First-principles data

- gas-phase reaction SnF4(NCMe) → SnF4 + MeCN, NCMe: acetonitrile: ωB97M(2)//PBE0-D3(BJ) (remark: not checked against measurements) bond dissociation enthalpy at 298 K 70.7 kJ/mol
- gas-phase reaction Co(CO)3 → Co(CO)2 + CO: CCSD(T)//PBE0-D3(BJ) bond dissociation enthalpy at 298 K 121.5 kJ/mol
- gas-phase reaction BH2(NMe2) → BH2 + NMe2: ωB97M(2)//PBE0-D3(BJ) (remark: not checked against measurements) bond dissociation enthalpy at 298 K 561.6 kJ/mol
- the gas-phase reaction InH2(SMe) → InH2 + SMe: ωB97M-V//PBE0-D3(BJ) (remark: not checked against measurements) bond dissociation enthalpy at 298 K 303.7 kJ/mol, Gibbs energy of reaction at 298 K and 1 bar 260 kJ/mol, Gibbs energy of reaction at 500 K and 1 bar 230 kJ/mol, Gibbs energy of reaction at 700 K and 1 bar 200 kJ/mol